Computed values

formula  case  functional  remark  binding energy with an adjacent ruthenium vacancy, positive when binding is favorable [eV]  energy barrier for hopping into an adjacent Ru vacancy [eV]
Ir_Ru substitutional defect in amorphous Ru70Ta30  mean over sites  RPBE on r²SCAN geometries  not checked against measurements; a learned potential made the glass; sites were chosen for an easy hop of the host's atom  0.02  0.41
Al_Ru substitutional defect in amorphous Ru70Ta30  mean over sites  PBEsol on r²SCAN geometries  not checked against measurements; a learned potential made the glass; sites were chosen for an easy hop of the host's atom  0.20  0.18